Simulation summary

Q: What does DFT-PBEsol give for a single H adatom on Hf(0001) (remark: the same calculation in r2SCAN+rVV10 missed its lab check on barriers)?
A: The hopping diffusion barrier E_hop along the lowest-barrier direction is 0.285 eV.